We ran PBEsol on Mg4SSeTe2 in Cm, monoclinic and found that its average nearest-neighbor distance at the 4-coordinate Mg site is 2.653 Å.